{"compound": "SiO2 over Si3N4", "system": "N atom (bonded to 1 H at 1.01 Å and 2 Si at 1.70 to 1.74 Å; 5.1 Å from the defect's centre; 2.9 Å into the amorphous Si3N4 from the interface) at an N vacancy (charge -3; 5.8 Å into the amorphous Si3N4 from the interface) in a stack", "method": "HSE06 hybrid DFT", "remark": "one small model of the interface; atoms move off their sites", "ground-state IAO charge of N [e]": -1.03}
{"compound": "SiO2 film on the Si(001) substrate", "system": "added N atom (bonded to 3 Si at 1.81 to 1.82 Å; 4.2 Å into the Si from the interface) at N on Si's site with added H (charge 0; 3.5 Å into the Si from the interface) in a stack", "method": "HSE06 hybrid DFT", "remark": "one small model of the interface", "ground-state IAO charge of N [e]": -0.97}
{"compound": "Si3N4 on the polar faces of GaN", "system": "N atom (bonded to 2 Si at 1.64 to 1.66 Å with an angle of 117°; 2.7 Å from the defect's centre; 3.5 Å into the amorphous Si3N4 from the interface at the Ga face (0001) of GaN) at an N vacancy (charge +1; 5.1 Å into the amorphous Si3N4 from the interface at the Ga face (0001) of GaN) in a stack", "method": "HSE06 hybrid DFT", "remark": "one small model of the interface; includes a wider rearrangement of the stack; atoms move off their sites", "ground-state IAO charge of N [e]": -1.18}
{"compound": "Si3N4 film on the Si(001) substrate", "system": "N atom (bonded to 3 Si at 1.76 to 1.79 Å; 4.3 Å into the amorphous Si3N4 from the interface) in a stack", "method": "HSE06 hybrid DFT", "remark": "one small model of the interface", "ground-state IAO charge of N [e]": -1.09}